Compound	Symmetry	Case	Functional	Result	measured
MgInAlS4	I-4	-	r²SCAN	energy above competing phases 30 meV/atom	-
RuWO4	Cmmm	-	r²SCAN+U	largest atomic moment 0.57 μB; magnetisation 0.00 T; size of the spin polarisation at Fermi level 0.00 %; lead of parallel spins over the best other order -18 meV per magnetic atom	-
Ba3AlN3	P2_1/c	temperature: 900, bands: hse06, carriers: holes, doping: 19	r²SCAN's bands fitted to HSE06's (with spin-orbit coupling)	band gap of the bands used, in HSE06 with spin-orbit coupling 2.14 eV	-
Ag2ZnI4	I-4	-	r²SCAN	shear modulus 7 GPa; Young's modulus 18 GPa	-
CuAlSi2As4	P-42c	-	r²SCAN	volume 21.1 Å³/atom	-
LaInS2	R-3m	-	DD-RSH-CAM with spin-orbit coupling	calculated excess of the least direct gap over the band gap by DD-RSH-CAM 0.58 eV	-
NaGaAlSnAs3	R3m	-	r²SCAN	volume 25.0 Å³/atom	-
rock-salt ScAs	Fm-3m	-	r²SCAN	formation energy -1.59 eV/atom	formation enthalpy = -268 kJ/mol (298 K)
RbLiSi2Te3	R3c	-	r²SCAN	calculated band gap 1.56 eV	-
MgTi4O3	R-3m	-	r²SCAN	width of the hyperbolic range of photon energy 0.15 eV; chroma C* 8; lightness L* 73; redness a* 0.00; yellowness b* 8; least plasma energy over polarisations 0.56 eV	-
Sn2Se3 (tin sesquiselenide)	Pnma	temperature: 600, bands: hse06, carriers: electrons, doping: 19	perturbation theory (r²SCAN)	electronic permittivity, as AMSET was given it 11.7	-
In2Ta4O11	R-3c	-	r²SCAN	volume 12.6 Å³/atom	-
GaGeSe	P-3m1	-	r²SCAN+D4	formation energy -0.44 eV/atom	-
CaCo6O12	C2/m	-	r²SCAN+U	formation energy -1.25 eV/atom	-
L12 TiNi3	Pm-3m	element: Ni	r²SCAN, harmonic	lowest optical phonon at Γ (negative if imaginary) by r2SCAN 205 cm⁻¹; highest phonon at Γ without the LO shift by r2SCAN 279 cm⁻¹; lowest phonon among the waves that double the cell (negative if imaginary) by r2SCAN 136 cm⁻¹; most imaginary phonon (negative, or 0 if there is none) by r2SCAN 0 cm⁻¹; top of the phonon spectrum by r2SCAN 297 cm⁻¹; mean phonon frequency by r2SCAN 212 cm⁻¹	-
LaCdGaTiO6	Pc	-	HSE06, on the structure from r²SCANh, of the electrons alone, at long wavelengths	refractive index in HSE06 2.195; birefringence in HSE06 0.024	-
La8Pt3Te5	R-3m	-	r²SCAN	volume 32.1 Å³/atom	-
NdNbO4 (neodymium niobate)	I4_1/amd	-	r²SCANh	static dielectric constant 10.4	NdNbO4 (C2/c): static permittivity = 19.6 (ceramic, microwave frequency)
Hg2As3P	P21	-	AMSET without the carriers' screening of phonons (r²SCAN's bands fitted to HSE06's, with spin-orbit coupling)	share of polar phonons in the pure crystal's scattering of holes at 600 K 89 %; ratio of the best axis's peak power factor with holes at 600 K by AMSET to the worst axis's at that doping 2.6; peak power factor with holes at 600 K by AMSET along the best axis 26.2 μW/(cm K²); conductivity with 10¹⁹ holes per cm³ at 600 K by AMSET 23 S/cm; mobility with 10¹⁹ holes per cm³ at 600 K by AMSET 14 cm²/(V s)	-
Mg2NbO2F3	Pmn2_1	temperature: 300	r²SCAN	lattice thermal conductivity along c at 300 K by the Boltzmann equation in r2SCAN 10.75 W/(m K)	-
SrNi2Ge	R-3m	(10-14) surface, no spin	r²SCAN	surface energy 1.11 J/m2	-
CaPt2Si2	I4/mmm	-	r²SCAN	shear modulus 28.2 GPa; Young's modulus 78.6 GPa	-
BeGaBO4	I-4	-	r²SCAN	volume 8.6 Å³/atom	-
CeBiNSe2	P4/nmm	-	r²SCAN	volume 24.3 Å³/atom	-
NaCaTiV3Co4Sb6	Pm	-	r²SCAN	bulk modulus 84 GPa	-
Hg2Ta3Se6	P3m1	-	r²SCAN+rVV10	volume 23.2 Å³/atom	-
CuAlSi2P4	I-42m	-	HSE	formation energy -0.37 eV/atom	-
Ti2WC3	P-3m1	spin-orbit: if heavy	Eliashberg theory (on r²SCAN's linear response, with PBEsol's spin-orbit correction)	coherence length without defects in r2SCAN, with any correction for spin-orbit coupling 36 nm; spread of the superconducting gap over the Fermi surface in r2SCAN, with any correction for spin-orbit coupling 60 %; product of λ and the phonons' mean square energy in r2SCAN, with any correction for spin-orbit coupling 1191 meV²	-
cubic zirconium oxysulfide	-	-	r²SCAN	magnetic moment 0.00 μB/atom	-
Ag2CuTaS4	Pmn21	-	r²SCAN+rVV10	density 5.75 g/cm³; energy above competing phases 44 meV/atom; cohesive energy 4.44 eV/atom	-
NaAg3Ti2S6	P31m	-	r²SCAN+rVV10	formation energy -0.95 eV/atom	-
KNa8V3O3S9	Cc	-	GGA-PBEsol	magnetic moment 0.00 μB/atom	-